Calculations on tantalum replacing zirconium in Zr2Cu2GeSiP2 (P-4m2, #115) (1 of 8 replaced) with DFT (PBEsol) yield a density of electronic states g(E) within roughly 0.4 eV on either side of the Fermi level of 0.246 states/eV per atom.
With DFT (PBEsol), we obtain for zinc replacing manganese in CrMnAs (P4/nmm, #129) (1 of 8 replaced) a density of electronic states g(E) within roughly 0.4 eV on either side of the Fermi level of 0.856 states/eV per atom, a spin polarisation of the electronic states near the Fermi level of -1.11 %, a net spin magnetic moment per cell of 1.856 μ_B and a largest atomic spin magnetic moment of 2.801 μ_B.
With BEEF-vdW, we obtain for Li substituting for Si (next to 1 C) in Ge5Si2C9 (Pm) (12.5% Li) a density of electronic states g(E) within roughly 0.4 eV on either side of the Fermi level of 0.159 states/eV per atom.
With r2SCAN+rVV10, we obtain for Mn substituting for Ti (3-fold site) in Hf2Ti3N4 (P-3m1) (1 in 12) a density of electronic states g(E) within roughly 0.4 eV on either side of the Fermi level of 0.393 states/eV per atom, a spin polarisation of the electronic states near the Fermi level of 0.33 % and a largest atomic spin magnetic moment of 3.468 μ_B.
With DFT (PBEsol), we obtain for neutral antisite iridium on the silver sublattice in Ru6IrAg (P4/mmm, #123) (simulation box of 32 atoms) a density of electronic states g(E) within roughly 0.4 eV on either side of the Fermi level of 1.101 states/eV per atom.
With r2SCAN meta-GGA, we obtain for Ir4Ni (I4/m, #87) a density of electronic states g(E) within roughly 0.4 eV on either side of the Fermi level of 1.147 states/eV per atom.
With r2SCAN+SOC, we obtain for LuIr3B2 (P6/mmm) a density of electronic states g(E) within roughly 0.4 eV on either side of the Fermi level of 0.312 states/eV per atom.
With r2SCAN+SOC, we obtain for a neutral silicon vacancy (site 2 of 4) in Sn3Si2 (Cm, #8) (simulation box of 30 atoms) a density of electronic states g(E) within roughly 0.4 eV on either side of the Fermi level of 0.233 states/eV per atom.
With DFT-LDA, we obtain for Sn substituting for In in Mg4Pt2InAl (P-6m2) (1 in 4) (remark: doubtful) a density of electronic states g(E) within roughly 0.4 eV on either side of the Fermi level of 0.266 states/eV per atom.
With r2SCAN meta-GGA, we obtain for Sb substituting for Te in InTeS (Cmcm) (1 in 12) a density of electronic states g(E) within roughly 0.4 eV on either side of the Fermi level of 0.166 states/eV per atom.
Calculations on La2Ni4AgP3 (P-4m2, #115) with r2SCAN meta-GGA yield a density of electronic states g(E) within roughly 0.4 eV on either side of the Fermi level of 0.529 states/eV per atom.
With HSE12s, we obtain for the neutral hydrogen interstitial in PbSnS2 (P3m1, #156) (simulation box of 36 atoms) a density of electronic states g(E) within roughly 0.4 eV on either side of the Fermi level of 0.165 states/eV per atom.
With DFT (PBEsol), we obtain for Pt substituting for Ag in Pd5Au4Ag2 (P-1) (1 in 6) a density of electronic states g(E) within roughly 0.4 eV on either side of the Fermi level of 0.843 states/eV per atom.
With DFT (PBEsol), we obtain for silver replacing zinc in SrPtCuZn (R3m, #160) (1 of 8 replaced) a density of electronic states g(E) within roughly 0.4 eV on either side of the Fermi level of 0.385 states/eV per atom.
Calculations on a neutral Zn vacancy in SrIr2Zn (R-3m) (32-atom cell) with HSE06 hybrid DFT yield a density of electronic states g(E) within roughly 0.4 eV on either side of the Fermi level of 0.561 states/eV per atom.
Calculations on ZrVSe4 (P2_1, #4) with OFR2 yield a density of electronic states g(E) within roughly 0.4 eV on either side of the Fermi level of 0.329 states/eV per atom, a spin polarisation of the electronic states near the Fermi level of 63.46 % and a largest atomic spin magnetic moment of 1.305 μ_B.
Calculations on BaPbCu2Te4 (Imma, #74) with HSE06 hybrid DFT yield a density of electronic states g(E) within roughly 0.4 eV on either side of the Fermi level of 0.156 states/eV per atom.
With DFT (PBEsol), we obtain for Ti substituting for Ta in Ta2V3Rh (P63/mmc) (1 in 12) a density of electronic states g(E) within roughly 0.4 eV on either side of the Fermi level of 0.947 states/eV per atom.
With DFT (PBEsol), we obtain for a neutral sulfur vacancy in Yb2CdS4 (I4_1/amd, #141) (simulation box of 28 atoms) (remark: doubtful: the average over energy may be far from the value at the Fermi level itself, and can even change the other way) a density of electronic states g(E) within roughly 0.4 eV on either side of the Fermi level of 3.981 states/eV per atom.
With r2SCAN-L, we obtain for Cr substituting for Mn in TiVWMn (F-43m) (1 in 8) a density of electronic states g(E) within roughly 0.4 eV on either side of the Fermi level of 1.167 states/eV per atom.
Calculations on zinc replacing cobalt (next to 11 Co and 1 Ga) in Co8Ga (I4/mmm, #139) (x_Zn = 12.5%) with HSE06 hybrid DFT yield a density of electronic states g(E) within roughly 0.4 eV on either side of the Fermi level of 0.274 states/eV per atom, a spin polarisation of the electronic states near the Fermi level of -12.33 %, a net spin magnetic moment per cell of 12.1 μ_B and a largest atomic spin magnetic moment of 2.176 μ_B.
Calculations on BaRuO3 (P63mc) with SG4 yield a density of electronic states g(E) within roughly 0.4 eV on either side of the Fermi level of 0.576 states/eV per atom.
Calculations on a neutral tellurium vacancy (next to 3 Zr) in Hf4ZrS8Te2 (P3m1, #156) (simulation box of 45 atoms) with rev-vdW-DF2 yield a density of electronic states g(E) within roughly 0.4 eV on either side of the Fermi level of 0.295 states/eV per atom.
With r2SCAN meta-GGA, we obtain for Ta3AlC (Cmcm, #63) a density of electronic states g(E) within roughly 0.4 eV on either side of the Fermi level of 0.355 states/eV per atom.